Calculated properties

[HSE06] Al1 Pt3 Si4 Y2 [P4̄m2], neutral N in an interstitial position, 30-atom cell, from the pure elements (remark: doubtful: it includes the strain energy of another functional's geometry): defect formation enthalpy ΔH_f = 0.51 eV
[PET-OMat-S (machine-learned potential)] Cd1 O2 Zn1 [R3m], neutral Zn vacancy (site 2 of 2), 32-atom cell, from the pure elements: defect formation enthalpy ΔH_f = 5.14 eV
[PET-OMat-S (machine-learned potential)] C1 Ge3 Si3 Sn1 [Pmm2], neutral Ge vacancy (next to 2 Si and 2 Sn), 32-atom cell, from the pure elements: defect formation enthalpy ΔH_f = 0.18 eV
[HSE06] Ag2 Al1 Mo12 Pt1 [P2/m], neutral Mo vacancy (next to 2 Ag, 1 Al, 10 Mo and 1 Pt), 32-atom cell, from the pure elements (remark: doubtful: it includes the strain energy of another functional's geometry): defect formation enthalpy ΔH_f = 2.88 eV
[LDA] HfSn2GeO8 [Cm], neutral Hf-on-Sn antisite (site 1 of 2), 36-atom cell, from the pure elements (remark: doubtful: it includes the strain energy of another functional's geometry): defect formation enthalpy ΔH_f = -5.62 eV
[r²SCAN+SOC] Ir5 Mo2 Pt1 [Amm2], neutral antisite Pt on the Ir sublattice (site 3 of 3), 32-atom cell, from the pure elements: defect formation enthalpy ΔH_f = 0.27 eV
[r2SCAN] lutetium sesquitelluride (Lu₂Te₃) [R3̄], neutral Te vacancy, 30-atom cell, Te-rich: defect formation enthalpy ΔH_f = 4.30 eV
[MS0] As1 Ga3 P2 [C2/m], neutral interstitial P, 36-atom cell, from the pure elements (remark: doubtful: it includes the strain energy of another functional's geometry): defect formation enthalpy ΔH_f = 3.21 eV
[vdW-DF2] Ba1 Ga1 O8 P2 [C2/m], neutral interstitial Ga, 36-atom cell, from the pure elements (remark: doubtful: it includes the strain energy of another functional's geometry): defect formation enthalpy ΔH_f = -4.08 eV
[r2SCAN] Pt1 Rh1 Ru2 [P4mm], neutral antisite Pt on the Rh sublattice, 32-atom cell, from the pure elements: defect formation enthalpy ΔH_f = -0.14 eV
[PET-OMat-S (machine-learned potential)] La2Ni3IrGe4 [P4mm], neutral Ir-on-Ni antisite (5-fold site), 30-atom cell, from the pure elements: defect formation enthalpy ΔH_f = -0.14 eV
[r²SCAN+rVV10] PdAgO2 [P2/m], neutral Pd vacancy (4-fold site), 24-atom cell, from the pure elements (remark: doubtful: it includes the strain energy of another functional's geometry): defect formation enthalpy ΔH_f = 3.03 eV
[HSE06] Al11 Fe1 La1 [P1̄], neutral interstitial Al, 26-atom cell, from the pure elements (remark: doubtful: it includes the strain energy of another functional's geometry): defect formation enthalpy ΔH_f = 2.45 eV
[r²SCAN+D3(BJ)-ATM] CuSO4 [Pnma], neutral Cu vacancy, 48-atom cell, from the pure elements (remark: not the ground state; doubtful: it includes the strain energy of another functional's geometry): defect formation enthalpy ΔH_f = 3.79 eV
[r²SCAN+D3(BJ)] Mg1 O4 Sn1 Zn2 [Cm], neutral Zn vacancy (site 1 of 2), 32-atom cell, from the pure elements: defect formation enthalpy ΔH_f = 1.63 eV
[LDA] Mo1 Si6 Ta1 W1 [I4mm], neutral antisite Ta on the W sublattice, 36-atom cell, from the pure elements (remark: doubtful: it includes the strain energy of another functional's geometry): defect formation enthalpy ΔH_f = -0.26 eV
[optB88-vdW] Au3 Cu1 La2 [Pmm2], neutral Cu vacancy, 24-atom cell, from the pure elements (remark: doubtful: it includes the strain energy of another functional's geometry): defect formation enthalpy ΔH_f = 0.63 eV
[PBEsol] Al4 Ba2 Mg1 Zn3 [P4̄m2], neutral Zn vacancy (5-fold site), 30-atom cell, from the pure elements: defect formation enthalpy ΔH_f = 1.41 eV
[MACE-MPA-0 (machine-learned potential)] Gd4 O9 Sr3 [R3], neutral Gd vacancy (site 4 of 4), 32-atom cell, from the pure elements: defect formation enthalpy ΔH_f = 10.42 eV
[PBEsol] Al2 Cu1 Rh1 [Fm3̄m], neutral antisite Cu on the Al sublattice, 32-atom cell, from the pure elements (remark: doubtful): defect formation enthalpy ΔH_f = 0.84 eV
[HSE06] O1 Sc1 Y3 [Pm3̄m], neutral interstitial Sc, 35-atom cell, from the pure elements (remark: doubtful: it includes the strain energy of another functional's geometry): defect formation enthalpy ΔH_f = 3.28 eV
[HSE06] Mo2 Nb1 Ti1 [F4̄3m], neutral antisite Nb on the Ti sublattice, 32-atom cell, from the pure elements (remark: doubtful: it includes the strain energy of another functional's geometry): defect formation enthalpy ΔH_f = -0.31 eV
[PBEsol] Ba1 Pt1 Sr1 Zn1 [R3m], neutral antisite Sr on the Pt sublattice, 28-atom cell, from the pure elements: defect formation enthalpy ΔH_f = 3.69 eV
[HSE06+D3(BJ)] Ga2 In2 S3 Te1 [P3m1], neutral In vacancy (site 1 of 2), 32-atom cell, from the pure elements (remark: doubtful: it includes the strain energy of another functional's geometry): defect formation enthalpy ΔH_f = 3.97 eV